[r2SCAN meta-GGA] BaPd₄As₂ (Cmmm): partial DOS of Ba 5d states at E_F per eV and Ba atom = 0.35, partial DOS of Pd 4d states at E_F per eV and Pd atom = 0.39, partial DOS of As 4s states at E_F per eV and As atom = 0.039, partial DOS of As 4p states at E_F per eV and As atom = 0.64